DFT results

Li3OCl (Pm-3m), (110) surface; DFT (r2SCAN); surface energy per unit area: 0.66 J/m^2
AlCuHg2S4 (I-42m, No. 121), (001) surface plane; DFT (r2SCAN); surface energy per unit area: 0.31 J/m^2
AlSbTeZn (Pmm2, No. 25), (112) surface plane; r2SCAN+rVV10; surface energy per unit area: 0.58 J/m^2
CaO3Sr2 (Fddd, No. 70), (102) surface plane; DFT (r2SCAN); surface energy per unit area: 0.82 J/m^2